## near-interface O vacancy in HfSiO4/Si(001), 0.4 Å into the amorphous HfSiO4 from interface 1, the upper (001) face of Si against HfSiO4, at a site bonded to 1 Hf + 1 Si
r2SCAN meta-GGA results
remark: one site in one model; one charge is only metastable; a lower structure may be missing; the same calculation in HSE06 missed its lab check
ε(+2/0) − E_VBM, Si: -0.31 eV